DFT results

| compound | system | method | remark | thermodynamically stable charge state for a Fermi energy at the VBM of single-layer WS₂ [e] | lowest-energy charge state when the Fermi level is at the conduction band edge of the WS₂ monolayer [e] |
|---|---|---|---|---|---|
| O DB with two Hf back bonds near the amorphous HfO₂/monolayer WS₂ interface | in the amorphous HfO₂, 1.2 Å away from interface 1 | HISS | one site in one model; shallow levels aren't counted | 0.00 | -1 |